Simulation summary

Q: What does transition-state theory on optB88-vdW//r²SCAN+rVV10 give for the reaction [C4H10O3Si]H* + Hf(NMe2)4 → [C4H10O3Si]Hf(NMe2)3* + HNMe2 (Hf(NMe2)4 = tetrakis(dimethylamido)hafnium) at a full inhibitor layer of butyltrihydroxysilane (bound by Si(nBu)(OH)3 + OH* → SiC4H11O3* + H2O; 4.2 per nm²), less one molecule per cell, on amorphous HfO2 surface bearing 6.7 OH groups per nm² (1.19 nm² supercell, gas pressure 10 Pa) (remark: not checked against measurements; one patch of a glass that a learned potential made; the reference layer relaxed to a lower form; with estimated vibrations)?
A: The Arrhenius activation energy for reaction from the adsorbed state (250 °C) is 0.09 eV, the log10 of the rate constant from the adsorbed state in s⁻¹ at 250 °C is 9.5, the log10 of the rate constant of the reverse reaction in s⁻¹ at 250 °C is 7.3 and the log10 of the reaction probability per surface collision at 250 °C is 0.0.

Q: What does transition-state theory on rev-vdW-DF2//r²SCAN+rVV10 give for the reaction O-H* + Co(iPr-amd)2 → O-Co(iPr-amd)* + HiPr-amd (Co(iPr-amd)2 = bis(N,N'-diisopropylacetamidinato)cobalt) at a full inhibitor layer of (dimethylamino)trimethylsilane (bound by SiMe3(NMe2) + H* → SiC3H9* + C2H7N; 2.8 per nm²) on amorphous SiO2 surface bearing 4.1 OH groups per nm² (1.45 nm² supercell, gas pressure 10 Pa) (remark: not checked against measurements; a higher saddle may lie on the way; from a constrained structure, not a true saddle; one patch of a glass that a learned potential made; the slab has a lower form; the true top may be higher; with estimated vibrations)?
A: The Arrhenius activation energy for reaction from the adsorbed state (250 °C) is 2.86 eV, the log10 of the rate constant from the adsorbed state in s⁻¹ at 250 °C is -18.2 and the log10 of the reaction probability per surface collision at 250 °C is -32.3.